Simulation summary

When Ca substituting for Ga neighboring Fe substituting for Ga in gallium nitride (charge +1, spin 5/2, about Cs symmetry, nucleus: Ga with 4 N at 1.92 to 1.97 Å, 5.29 Å from the atom with the most spin) is calculated with HSE06 (remark: the ground state is unsure; the isotropic part lacks core polarization), the principal ⁶⁹Ga hyperfine value (smallest in size) is -18.2 MHz, the principal ⁶⁹Ga hyperfine value (middle in size) is -19.2 MHz and the principal ⁶⁹Ga hyperfine value (largest in size) is -19.5 MHz.